## CoAl(111) deposited on hexagonal CdS(10-10), fit 2
r²SCAN+rVV10 results
remark: this method failed a lab check: work of separation
interface separation energy: 2.19 J m-2